Calculated properties

Within HSE06, ordered K₀.₅Na₀.₅AuS₂ (#12) is found to have a net magnetic moment μ of 0.0 μB/atom.
scandium niobate (#119) was studied in HSE06, where its net magnetic moment μ equals 0.0 μB/atom.
Within r2SCAN, YRhPb (#189) is found to have a net magnetic moment μ of 0.0 μB/atom.
MoRuP (P-62m) was studied in r2SCAN (remark: the magnetic order is undecided), where its net magnetic moment μ equals 0.1 μB/atom.
BaRhAsH (#129) was studied in r2SCAN (remark: the magnetic order is undecided), where its net magnetic moment μ equals 0.1 μB/atom.
Within r2SCAN, Li₁₀CrSi₃O₁₄ (#1) is found to have a net magnetic moment μ of 0.0 μB/atom.
Within r2SCAN, delafossite CuScO2 (R-3m) is found to have a net magnetic moment μ of 0.0 μB/atom.
Within r2SCAN, LiTmF4 (P4/nbm) (remark: 4f moments left out) is found to have a net magnetic moment μ of 0.0 μB/atom.
Within r2SCAN, CaHg₃ (#194) is found to have a net magnetic moment μ of 0.0 μB/atom.
Within PBE, PtTl₂ (#140) is found to have a net magnetic moment μ of 0.0 μB/atom.
Cs2ThO3 (C2/m) was studied in r2SCAN, where its net magnetic moment μ equals 0.0 μB/atom.
Within r2SCAN, TlYS2 (R-3m) is found to have a net magnetic moment μ of 0.0 μB/atom.
Within r²SCAN+rVV10, hydrogen bromide phase III is found to have a net magnetic moment μ of 0.0 μB/atom.
Within HSEsol, RbCdInSb₂ (#119) is found to have a net magnetic moment μ of 0.0 μB/atom.
Within r2SCAN, spinel-type beryllium phosphorus nitride is found to have a net magnetic moment μ of 0.0 μB/atom.
Within LDA, Mg₇Zr₃As₄Se₆ (#166) is found to have a net magnetic moment μ of 0.0 μB/atom.